DFT results

Sr2MgBiP in No. 36 | r²SCAN | mean bond length at the P site for 2-fold coordination 2.622 Å
Sr2As5P in Cm | r²SCAN | mean bond length at the P site for 2-fold coordination 2.328 Å | mean bond length at the As site for 2-fold coordination 2.429 Å
MgAs3P in No. 7 | HSE06 | mean bond length at the P site for 2-fold coordination 2.306 Å | mean bond length at the As site for 2-fold coordination 2.369 Å